Compound  Symmetry  Case  Functional  Remark  Result
CuAu-type copper indium sulfide  -  neutral vacant S site (Va_S), S-rich limit  r2SCAN  -  defect formation energy 2.18 eV
Ag2HgGeS4  I-42m  vacant Ge site (Va_Ge)  r²SCAN with HSE06 band edges  further charges may be stable  transition level above valence band (+2/0) 0.77 eV; transition level below conduction band (+2/0) 0.46 eV; transition level above valence band (0/-1) 1.07 eV; transition level below conduction band (0/-1) 0.16 eV
HoRh  Pm-3m  (111) facet, outermost layer half a plane of Rh, subsurface Ho  r2SCAN  -  work function 3.34 eV
Ba7SrTi8O24  I4mm  (100) facet, outermost layer half a plane of Ti8O16, subsurface Ba7SrO8, from the bulk band edges  HSE06  -  ionization potential 6.16 eV